According to HSE06 hybrid DFT, hexagonal Mg<sub>3</sub>(BO<sub>3</sub>)(OH)<sub>3</sub> (P6<sub>3</sub>/m) has an ion-clamped dielectric constant of 2.56, a refraction index of 1.60, an optical anisotropy Δn of 0.031, an optical reflectivity at photon energies below E<sub>g</sub> of 0.053 and a clamped-ion polarisability of 9.05 Å³ per formula unit.
According to r2SCAN meta-GGA, orthorhombic Y<sub>3</sub>O<sub>4</sub>Br (Cmcm) has an ion-clamped dielectric constant of 3.78, an ionic dielectric constant of 9.19, a refraction index of 1.94, an optical anisotropy Δn of 0.021, an optical reflectivity at photon energies below E<sub>g</sub> of 0.103 and a clamped-ion polarisability of 15.9 Å³ per formula unit.